First-principles data

compound; space group; case; theory; result
Sc4ZrNi5; P4/mmm, no. 123; (1 1 0) surface, 6.6 Å thick film; DFT-r2SCAN; surface energy per unit area 1.46 J m⁻²
PbGeI4; C2/m; sheet, 1 layer; DFT (LDA); ionization energy 6.39 eV
ordered MoS1.5Se0.5; P-6m2, no. 187; Mo_i⁰, 36-atom supercell; r2SCAN+rVV10; "total magnetic moment per cell 4.017 μ_B; largest atomic spin magnetic moment 2.441 μ_B"
CrGa2Sb2; Ibam; (010) surface, 17.5 Å film; TASK; "density of states N(E) averaged over approximately EF ± 0.2 eV 0.237 states/eV per atom; spin polarisation near the Fermi level 33.15 %; largest atomic spin magnetic moment 3.441 μ_B"